DFT (PBE) run on NiAgIn in P3m1, ε_[11̄00] = -2%, uniaxial finished: density of states within about 0.2 eV of the Fermi level = 0.491 states/eV per atom
PBE+D3(BJ) run on NbPtS₄ in C2/m, at 0.5 GPa finished: density of states within about 0.2 eV of the Fermi level = 0.617 states/eV per atom
DFT (PBEsol) run on Pb₅C₃Ge₂ in P3m1 finished: density of states within about 0.2 eV of the Fermi level = 0.263 states/eV per atom
DFT (PBE) run on MoWCr₂N₂ in P4mm finished: density of states within about 0.2 eV of the Fermi level = 0.528 states/eV per atom
vdW-DF-cx run on fluorite-type LuH₂, biaxial ε∥ = +1.5%, (110) plane finished: density of states within about 0.2 eV of the Fermi level = 0.195 states/eV per atom, mean Fermi velocity = 7.168 10⁵ m/s, energy relative to the unstrained cell = 3.078 meV/atom, mean in-plane stress, positive in tension = 3.116 GPa
DFT (PBE) run on NbW₂Mo in Imm2, +5.4% shear deformation between [001] and [100] finished: density of states within about 0.2 eV of the Fermi level = 0.441 states/eV per atom, energy relative to the unstrained cell = 15.79 meV/atom, shear stress = 5.700 GPa
DFT (LDA) run on FeCo₃PdNi₃ in P4̄m2, ε_[001] = -1.2%, uniaxial finished: density of states within about 0.2 eV of the Fermi level = 1.157 states/eV per atom, spin polarisation near the Fermi level = -64.03 %, largest spin moment on one atom = 2.507 μB
DFT (PBEsol) run on body-centered cubic Ru finished: density of states within about 0.2 eV of the Fermi level = 1.780 states/eV per atom
vdW-DF-cx run on CrPC in R3̄m, at 1 GPa finished: density of states within about 0.2 eV of the Fermi level = 0.677 states/eV per atom
DFT (PBE) run on PdNi₃ in Cmmm finished: density of states within about 0.2 eV of the Fermi level = 1.584 states/eV per atom, mean Fermi velocity = 2.471 10⁵ m/s, spin polarisation near the Fermi level = -78.55 %, largest spin moment on one atom = 0.768 μB
optB88-vdW run on Ta2Nb2AsP3 in Cm (remark: doubtful) finished: density of states within about 0.2 eV of the Fermi level = 0.132 states/eV per atom
DFT (PBEsol) run on TaAl in P4/mmm finished: density of states within about 0.2 eV of the Fermi level = 0.367 states/eV per atom, energy relative to the C2/m structure = -107.8 meV/atom
DFT (PBEsol) run on HfSnSe₄ in Cmmm finished: density of states within about 0.2 eV of the Fermi level = 0.185 states/eV per atom
DFT (PBEsol) run on MgW in Cmmm finished: density of states within about 0.2 eV of the Fermi level = 0.554 states/eV per atom, mean Fermi velocity = 5.075 10⁵ m/s
DFT (PBE) run on L10 NiFe, +3% (100) biaxial strain, out-of-plane dimension fixed finished: density of states within about 0.2 eV of the Fermi level = 0.649 states/eV per atom, mean Fermi velocity = 4.617 10⁵ m/s, spin polarisation near the Fermi level = -41.69 %, largest spin moment on one atom = 2.634 μB [expt.: unstrained Fe0.5Ni0.5 (alloy, Fm-3m): ordered moment = 2.6 μB (for Fe, neutron diffraction and magnetometry)]
rSCAN run on ordered Si₀.₅Ge₀.₅ in P6₃/mmc finished: density of states within about 0.2 eV of the Fermi level = 0.341 states/eV per atom, energy relative to the Imm2 structure = 458.3 meV/atom